First-principles data

With r²SCAN+rVV10, we obtain for wurtzite AlN with Li on 12.5% of the cation sites and Ta on 12.5% of the cation sites (stress-free, one quasi-random Al36Li6Ta6N48 cell, lowest unconstrained path found for polarization reversal in 48 formula units) (remark: not checked against measurements) an energy barrier to polarisation reversal, ΔEb of 12.0 meV per formula unit. With HSE06 ΔSCF on r²SCAN+rVV10 geometries, we obtain for a Ga atom (in C2H4Ga; bonded to 2 C, and to 2 O of the surface) of the adsorbed product of the step O-GaEt2* → O-Ga(CH2CH2)* + C2H6 (earlier: GaEt3 binds at O-H and loses Et as C2H6) on low-cristobalite SiO2 (101) facet terminated by single silanols at 4.9/nm² (coverage 0.61 per nm²) (remark: not checked against measurements; the product may have lower forms) a gallium 2p3/2 core-level binding-energy shift relative to gas-phase TEG Ga bonded to 3 C of 0.44 eV. With HSE06, we obtain for a Ga atom (bonded to 1 H at 1.92 Å and 4 N at 1.96 to 2.02 Å; bonded to the added H; 5.8 Å into the Al0.25Ga0.75N from the interface at the metal face (0001) of Al0.25Ga0.75N) at interstitial H (charge -1; 5.1 Å into the Al0.25Ga0.75N from the interface at the metal face (0001) of Al0.25Ga0.75N) in a stack of Si3N4/Al0.25Ga0.75N stack with interfaces on the polar Al0.25Ga0.75N faces (remark: one small model of the interface) an IAO atomic charge of gallium in the electronic ground state of 0.83 e. Calculations on substitutional calcium on the aluminum site next to substitutional germanium on the aluminum site (Ca_Al–Ge_Al) in AlN (in its lowest form at each charge) with HSE06 (remark: the pair may not be bound; not checked against measurements) yield a (0/-2) CTL above the VBM of 5.09 eV, a linear pressure coefficient of ε(0/-2) − E_VBM of 29 meV/GPa and a linear pressure coefficient of E_CBM − ε(0/-2) of 15 meV/GPa. With harmonic transition-state theory on rev-vdW-DF2, we obtain for the reaction Si3H8* → SiH3SiH2* + SiH3* on Ni/Si-terminated NiSi(111) precovered with 1.9 Me-amd per nm² (1.54 nm² cell, Me-amd: N,N'-dimethylacetamidinate) (remark: this method missed its lab check on clean surfaces' barriers; the layer rearranges into a higher form than its reference, and a lower one may exist; an adsorbed state may be short-lived; it may split as it lands; the search may have missed a lower arrangement of the layer; the barrier may be far too high, as the top wasn't joined to the reactant; no saddle, as the path falls straight to the products) a log10 of the forward rate coefficient in s⁻¹ at 200 °C of 6.6, a log10 of the forward rate coefficient in s⁻¹ at 300 °C of 7.4 and a log10 of the forward rate coefficient in s⁻¹ at 400 °C of 8.1. With r²SCAN+rVV10//rev-vdW-DF2, we obtain for the reaction Mo((CH3)3CN)2Cl2* → Mo((CH3)3CN)2Cl* + Cl* on Mo(110) precovered with 9.1 NH per nm² (1.75 nm² cell) (remark: the same calculation in rev-vdW-DF2 missed its lab check on clean surfaces' barriers; the layer has a lower arrangement that the search missed; the barrier may be far too high, as the path may not begin at the reactant's lowest pose; no saddle was found on the path) a maximum energy along the proposed reaction path, relative to the gas-phase reactant of -3.64 eV. Calculations on an intermediate in the gas-phase ligand-exchange reaction PtCl2(CO)2 + GeH4 → PtHCl(CO)2 + GeH3Cl (singlet, whose only reacting bonds are the old Pt-Cl and the new Pt-H) with PW6B95-D3(BJ)//ωB97X-D3(BJ) (remark: not checked against measurements) yield an enthalpy at 298 K with respect to the infinitely separated reactants of 33.9 kJ/mol. Calculations on the reaction Al(EtCp)I2* → Al(EtCp)I* + I* on Al/Co-terminated CoAl(110) with harmonic transition-state theory on optB88-vdW//rev-vdW-DF2 (remark: the same calculation in rev-vdW-DF2 missed its lab check on barriers; an adsorbate's ring lies on the surface, and has nearly left its metal; the barrier may be far too high, as the path may not begin at the reactant's lowest pose) yield a log₁₀(k_−1/s⁻¹), reverse step, per site with θ = 1 for each reacting adsorbate, T = 300 °C of 5.7. Calculations on substitutional aluminum on the magnesium site next to substitutional titanium on the magnesium site (Al_Mg–Ti_Mg) in MgO (charge 0, spin 3/2, about C2v symmetry, nucleus: Al with 6 O at 1.91 to 1.99 Å, part of the defect, 3.0 Å from the atom with the most spin) with PBEsol on HSE06 geometries (remark: not a gapped ground state in this method) yield an e²qQ/h of ²⁷Al of 2.22 MHz and a net unpaired spin inside the atomic Voronoi polyhedron of 0.015 electrons. Calculations on the fourth transition state in the aqueous cleavage of the Si-O bond of Si(NH2)2(OH)-OSiH3 (a cluster model of silicon oxynitride) by two HF (3 further explicit waters, etchant at 1 mol/L, its parts already together, associative path; at this point: H transfer) with ωB97M-V/SMD//B3LYP-D4 yield a Wiberg bond order between the central Si and the leaving O of 0.45, an IAO partial charge of the central Si of 1.83 e and a net atomic charge of the leaving O from IAO population analysis of -0.90 e. With r²SCAN on HSE06 geometries, we obtain for substitutional manganese on the gallium site next to a nitrogen vacancy defect (Mn_Ga–v_N) in GaN (charge 0, spin 5/2, about Cs symmetry) a net spin magnetization summed over all Ga sites of 0.18 electrons, a net spin magnetization summed over all Mn sites of 4.46 electrons and a net spin magnetization summed over all N sites of 0.36 electrons. With PBEsol, we obtain for a lone Co adatom on the Ti-alloyed Al(111) surface, with Ti in 25% of top-layer sites (remark: not checked against measurements; the adatom is metastable, as it's lower once it enters or rearranges the surface; functionals disagree on its spin; the added element's arrangement is assumed) a hopping diffusion barrier E_hop along the lowest-barrier direction of 0.660 eV. Calculations on H2 adsorbed on Ru(10-15) in the presence of 2.4 preadsorbed ethylbenzene molecules per nm² (1.69 nm² cell, PhEt: ethylbenzene) with rev-vdW-DF2 (remark: an adsorbed state may be short-lived; it may split as it lands) yield a q_Bader(ads) of 0.00 e, a work-function difference between the surface with and without the adsorbate of 0.00 eV and a maximum harmonic vibrational wavenumber of the adsorbate of 4267 cm-1. With HSE06, we obtain for a-InGaZnO4 with interstitial O (at a site where it rests at charge 0 as a peroxide ion, with O bonded to Ga at 1.87 Å, Zn at 2.24 Å, and O bonded to Zn at 2.02 Å, Zn at 2.17 Å, In at 2.31 Å, Fermi level at the conduction band minimum, against ½O2) (remark: a learned potential made the glass; not checked against measurements, and a related check on crystals missed; one site in one model) a formation energy at charge -2 of -0.94 eV. With rev-vdW-DF2, we obtain for the surface step Al(N(CH3)2)(EtCp)* → Al(EtCp)* + N(CH3)2* on the Al/Ru-terminated RuAl(110) surface (remark: this method missed its lab check; an adsorbate's ring lies on the surface, and has nearly left its metal) a forward barrier Ea,fwd, referenced to the adsorbed reactant of 0.96 eV. With LAK on r²SCAN geometries, we obtain for an O atom (of a hydroxyl; neighbours Ga at 1.99 Å (which has 5 O), In at 2.29 Å (6 O); H at 0.971 Å; 0.97 Å from the defect) at interstitial H (charge -1; as a hydroxyl; nearest metals Ga at 2.4 Å, In at 2.5 Å, In at 2.6 Å, Ga at 3.1 Å and In at 3.2 Å) in amorphous In-Ga-O with In:Ga = 1:1 (remark: such values missed their lab check; a learned potential made the glass; metals trap two of the electrons, and in HSE06 such forms are almost never as stable as charge +1; includes a lasting rearrangement of the glass) a C_Q(¹⁷O) of -5.99 MHz and an EFG tensor asymmetry of 0.42. Calculations on the reaction Ti-O + NH3 → Ti-NH2 + H-O of one molecule with one Ti-O bond in amorphous phase of TiSi2O6 (at one 1.79 Å bond picked as typical, with the attacked Ti bonded to 4 O, and the leaving O to 1 Si and 1 Ti at an angle of 129° to the bond) with transition-state theory on r²SCAN+rVV10 (remark: not checked against measurements; a learned potential made the glass; other bonds change too; includes the molecule's move from another atom, where it may react more easily; the attacked bond doesn't fully break; no tunnelling or back reaction) yield a lg A at 25 °C (prefactor A in s⁻¹, incl. ZPVE contribution) of 14.8, a lg A at 400 °C (prefactor A in s⁻¹, incl. ZPVE contribution) of 13.5 and a lg A at 900 °C (prefactor A in s⁻¹, incl. ZPVE contribution) of 13.2. With r²SCAN+rVV10//rev-vdW-DF2, we obtain for adsorbed Al(CH3CH(CH2)CH3)Cl on Ni2Al3(10-11) with Al termination (remark: the same calculation in rev-vdW-DF2 missed its lab check) a formation energy taking Al(s), CH4(g), HCl(g) and H2(g) as the reference states of 0.33 eV. Calculations on gas-phase ligand exchange between MoBr4 and SiH(CH3)3 to form MoHBr3 and SiBr(CH3)3 with ωB97X-D3(BJ) yield a length of the new molybdenum–hydrogen bond in the first reaction product of 1.65 angstrom, a Mayer bond order of the new Mo-H bond in the first product of 0.97, a q_Hirshfeld(Mo) in product 1 of 0.47 e, a new Si–Br bond length in the second product of 2.24 angstrom, a Mayer bond order of the new Si-Br bond in the second product of 1.06 and a Hirshfeld atomic charge of Si in the second reaction product of 0.37 e. Calculations on substitutional vanadium on the gallium site in ordered Ga0.25Al0.75P in P-43m (an ordered alloy) with DD-RSH-CAM (remark: this method missed its lab check) yield a most positive thermodynamically stable charge state of 0.00 e and a lowest value of q among the stable charge states of -1 e. With ωB97M-V/C-PCM//B3LYP-D4, we obtain for Si–N bond cleavage in the silicon nitride cluster model Si(NH2)F2-NHSiH3 by HF with H3PO4 in aqueous solution (3 further explicit waters, etchant at 1 mol/L, its parts already together, associative path) (remark: this method missed its lab check; probably overstates the barrier, as another protonated group would leave first; ωB97M-V's Si-N barriers are far below those from measured etch rates) an activation free energy at 25 °C (largest rise from the reactants or any earlier minimum) of 88.4 kJ/mol and a base-10 logarithm of the per-bond Eyring rate in s⁻¹ at 25 °C and a pre-associated etchant concentration of 1 mol L⁻¹ of -2.7. With PBEsol on HSE06 geometries, we obtain for substitutional osmium on the indium site (Os_In) in cubic In2O3 (charge +3, spin 1, on the In site with 6 O at a mean 2.19 Å, about C2 symmetry, nucleus: In with 6 O at 2.08 to 2.43 Å, 3.43 Å from the atom with the most spin, mean of 2 alike) (remark: the sign means little, as η is near 1) a NQCC of ¹¹⁵In of -65.6 MHz. With B3LYP-D4/C-PCM, we obtain for the third TS of the aqueous Ge(OH)3-OGe(OH)3 + H3PO4 reaction (Ge-O bond-breaking pathway, cluster model of GeO2) (2 further explicit waters, etchant at 1 mol/L, associative path; at this point: Ge-O breaks) a Ge(central)–O(leaving) bond length of 2.573 angstrom and an imaginary frequency (absolute value) of 65 cm-1. Calculations on a Zn atom (bonded to 4 O; 2.62 Å from the defect) at interstitial H (charge -1; as a hydroxyl; nearest metals Zn at 2.6 Å, Zn at 2.6 Å, Zn at 2.6 Å, Ga at 2.7 Å and Zn at 2.7 Å) in amorphous phase of In-Ga-Zn-O with 1:3:6 cation stoichiometry with r²SCAN (remark: not checked against measurements; a learned potential made the glass; metals trap two of the electrons, and in HSE06 such forms are almost never as stable as charge +1; includes a lasting rearrangement of the glass; without the cell's charged background, about 0.2 eV higher per unit of positive charge; with the core hole its sign may differ) yield an initial-state Zn 1s binding energy relative to the average for zinc in the defect-free film of 0.12 eV and a Zn 1s BE shift (initial state only, same atom, defective minus pristine) of 0.14 eV.